Simulation summary

HSE gives Li2SnI4 (space group C2/m) a calculated band gap of 2.50 eV.
MS-B86bl predicts that MoPt2Se4STe (space group P1) has a calculated band gap of 0.20 eV.